| crystal | space group | case | theory | remark | result |
|---|---|---|---|---|---|
| MgMnIn4S8 | No. 160 | - | DFT (r2SCAN) | - | Mg phonon band center 248 cm-1; Mn phonon band center 140 cm-1; In phonon band center 118 cm-1; S phonon band center 238 cm-1 |
| SrBiO3 | No. 15 | conduction electrons | r2SCAN + SOC | The undoped crystal's own electrons and holes change the coefficient by 10 μV/K or more up to 10¹⁸ per cm³ at 900 K, and the second set's often at heavier doping and lower temperature too. Those values hang on the gap, and on giving electrons and holes the same relaxation time. r2SCAN usually makes a gap too narrow. HSE06 gives these bands a gap of 1.29 eV | max. power factor/τ (T = 300 K) 5.9 ×10¹⁰ W/(m K² s); max. power factor/τ (T = 600 K) 18 ×10¹⁰ W/(m K² s); max. power factor/τ (T = 900 K) 32 ×10¹⁰ W/(m K² s) |
| K2Cd(N3)4 | C2/m | electrons | r2SCAN + SOC | - | Seebeck coefficient at room temperature and a carrier concentration of 1e+18 cm⁻³ -708 μV K⁻¹; Seebeck coefficient at room temperature and a carrier concentration of 1e+19 cm⁻³ -509 μV K⁻¹; Seebeck coefficient at room temperature and a carrier concentration of 1e+20 cm⁻³ -311 μV K⁻¹; Seebeck coefficient at room temperature and a carrier concentration of 1e+21 cm⁻³ -109 μV K⁻¹ |
| MgGaF5 | P212121 | - | DFT (r2SCAN) | - | rms vibrational amplitude of Mg in the a direction at 298 K 0.087 Å; u_rms(Mg) along b at 298 K 0.083 Å; √⟨u_c²⟩ of Mg at 298 K 0.087 Å; rms vibrational amplitude of Ga in the a direction at 298 K 0.078 Å; u_rms(Ga) along b at 298 K 0.075 Å; √⟨u_c²⟩ of Ga at 298 K 0.081 Å |
| Eu2BN2Br | No. 166 | 300 K | DFT (r2SCAN) | - | force from third-order IFCs as % of that from second-order IFCs at classical thermal displacements 19; percent 4-phonon contribution to τ⁻¹ of heat-carrying phonons 25; percentage of lattice thermal conductivity from wave-like tunnelling 2 |
| C2H6BiN9OS | P-1 | holes | HSE06 + SOC | - | Seebeck coefficient at 600 K and a carrier concentration of 1e+18 cm⁻³ 710 μV K⁻¹; Seebeck coefficient at 600 K and a carrier concentration of 1e+19 cm⁻³ 512 μV K⁻¹; Seebeck coefficient at 600 K and a carrier concentration of 1e+20 cm⁻³ 313 μV K⁻¹; Seebeck coefficient at 600 K and a carrier concentration of 1e+21 cm⁻³ 116 μV K⁻¹ |
| Sc2Se3 | No. 148 | valence-band holes | HSE06 + SOC | - | Seebeck coefficient at 600 K and a carrier concentration of 1e+18 cm⁻³ 530 μV K⁻¹; Seebeck coefficient at 600 K and a carrier concentration of 1e+19 cm⁻³ 336 μV K⁻¹; Seebeck coefficient at 600 K and a carrier concentration of 1e+20 cm⁻³ 164 μV K⁻¹; Seebeck coefficient at 600 K and a carrier concentration of 1e+21 cm⁻³ 57 μV K⁻¹ |
| Ba2PdHfO6 | No. 225 | - | DFT (r2SCAN) | - | effective LO phonon energy ħω_LO 64 meV |